Task: estimate the HSE06 result for Bi on Y's site in cubic Y2O3 (Ia-3) (on the Y site with 6 O neighbours at a mean 2.28 Å, net spin 1 μB at charge -1 and 0 μB at charge -2, in a metastable form at charge -2) (remark: one charge is never the lowest (negative U); the host also self-traps holes; such values missed their lab check).
Answer: emission linewidth at 0 K for hole capture by the -2 charge state 0.43 eV

Q: What does r2SCAN give for h-BN-like GaN with 8.33% In substitution on the cation sublattice, layers constrained to be planar (wz (0001) in-plane lattice, ε_∥ = -2%, 1 SQS, Ga44In4N48) (remark: not checked against measurements)?
A: The unit-cell dimension a is 3.150 Å and the unit-cell edge c is 5.719 Å.

Task: estimate the r2SCAN result for Rh on C's site in Ta2AlC (P63/mmc).
Answer: local magnetic moment on Rh 0 Bohr magnetons, relaxation volume ΔV_rel 9.7 Å^3, closest Rh-C contact 2.16 Å, closest Rh-Ta contact 2.57 Å and closest Rh-Al contact 2.75 Å

Task: estimate the DD-PBE0 on HSE06 geometries result for a Pt substitutional on Si in 4H-silicon carbide (P63mc) (4H polytype, charge -2, spin 1, on the hexagonal site of Si, about C3v symmetry, nucleus: Si with 4 C at 1.82 to 1.91 Å, 3.1 Å from the atom with the most spin, mean of 3 alike) (remark: the ground state is unsure; the isotropic part lacks core polarization).
Answer: Fermi-contact hyperfine coupling a for silicon-29 4.12 MHz and ²⁹Si dipolar hyperfine coupling T (A∥ = a_iso + 2T) -0.36 MHz

Task: estimate the r2SCAN+rVV10 result for the removal of one surface atom as TiI(g) on rearranged bare C54-TiSi2(001) carrying 5.1 adsorbed I per nm² (lateral cell area of 1.57 nm²) (remark: not checked against measurements; a rebuilt layer, which a real surface needn't reach; an upper bound).
Answer: removal energy of the most easily removed site found, with surface species providing any ligands 6.18 eV

Task: estimate the optB88-vdW//rev-vdW-DF2 result for the reaction CH3OH* → CH3* + OH* on Rh(211) precovered with 1.7 (MeCp) per nm² (1.78 nm² cell) (remark: the same calculation in rev-vdW-DF2 missed its lab check on clean surfaces' barriers; the layer has a lower arrangement that the search missed; a lower path, on which other bonds change too, may exist; the clean surface's cell may differ in width).
Answer: transition-state energy relative to that on the clean surface, both referenced to the gas phase 0.23 eV

Q: What does r2SCAN molecular dynamics give for the recoil ejection of SiF from the surface of initially bare Si(100), with buckled dimers (p(2×2)), then modified (added HF: 1.7 per nm²) (kick along the outward normal to the group SiF as a whole, which has 3 Si-Si bonds to the surface and whose Si lies 1.50 Å below the highest atom, 1.18 nm² cell at 0 K, one trajectory after a recoil of 8.453 eV)?
A: The maximum pull-back force F_max(SiF) is 4.42 eV/Å, the distance risen by the SiF when the restoring force peaks is 1.11 Å, the θ of ejected SiF (from the normal, on clearing the surface) is 43 °, the lateral kinetic energy of SiF as it clears the surface is 0.50 eV, the E_kin (rot. + vib.) of the outgoing SiF as it escapes the surface is 0.06 eV and the kinetic energy in the slab upon escape of the SiF species is 0.57 eV.

Task: estimate the rev-vdW-DF2 result for an adlayer of N(CH3)2 on Al-terminated NiAl(100) (1.0 nm² cell).
Answer: work function at a coverage of 4.0 per nm² 2.68 eV, mean Bader charge per adsorbate at 4.0 per nm² -0.92 e, work function at a coverage of 5.0 per nm² 2.75 eV, mean Bader charge per adsorbate at 5.0 per nm² -0.90 e, work function at a coverage of 6.0 per nm² 2.36 eV and mean Bader charge per adsorbate at 6.0 per nm² -0.92 e

Task: estimate the HSE06 result for Hf on Ge's site next to a vacancy of Ge in alpha-quartz GeO2 (P3121) (charge -1, spin 1/2, about C1 symmetry, nucleus: Ge with 4 O at 1.70 to 1.78 Å, 4.01 Å from the atom with the most spin) (remark: the isotropic part lacks core polarization).
Answer: isotropic ⁷³Ge hyperfine constant -0.65 MHz and b(⁷³Ge) (hyperfine tensor with A∥ = a + 2b) -0.15 MHz

Q: What does HSE06 give for Ge dangling bond back-bonded to two Ge and one O near the GeO2/Ge(001) interface (0.9 Å into the Ge from interface 1, total charge 0, reaction: among the atoms of Ge-H + HCl, a step that breaks Ge-H and O-H and forms Ge-Cl and H-H) (remark: one path at one site in one model; a more direct path may be much lower; not checked against measurements)?
A: The TS energy vs. isolated neutral passivated site + HCl(g) is 1.85 eV.

Task: estimate the r2SCAN result for vacancy-mediated migration of Fe in TaB2 (tantalum diboride) (P6/mmm) (Ta-site substitutional–vacancy pair, vacancy also on the Ta site) (remark: not checked against measurements; the ideal crystal is unstable in this method; an upper bound; activation energies built on it missed their lab check).
Answer: barrier to migration parallel to the (001) plane 4.92 eV, upper bound on the 3D migration barrier 6.95 eV and highest transition-state energy among the impurity hops, referenced to the ground-state impurity–vacancy complex 1.23 eV

Task: estimate the rev-vdW-DF2 result for solid Ru(thd)3 (hypothetical C2/c molecular crystal with the packing of its Sc counterpart, primitive cell with Z = 4, disorder represented by an ordered model) (remark: this method missed its lab check on differences between like compounds; this functional's sublimation energies depend on the pseudopotentials).
Answer: electronic sublimation energy (no vibrational corrections) 153.8 kJ/mol, ΔH_sub(298 K) estimated as ΔE_static − 2RT 148.8 kJ/mol, energy required to separate the crystal into isolated molecules frozen at their crystal geometry 163.4 kJ/mol and monomer relaxation energy E(optimized) − E(crystal geometry) -9.6 kJ/mol